DFT results

RPBE at r2SCAN's lattice run on baddeleyite-type hafnium dioxide, Ba–Si complex (Ba_Hf–Si_Hf), defect charge -2, C1 point symmetry finished: interatomic distance d_Si–O from the defect Si, averaged over 2 adjacent O atoms = 1.666 Å
RPBE at r2SCAN's lattice run on quartz (silicon(IV) oxide) (P3_221, No. 154), Si self-interstitial, defect charge +4, C1 point symmetry (remark: further local modes may be missing) finished: interatomic distance d_Si–O from the defect Si, averaged over 2 adjacent O atoms = 1.592 Å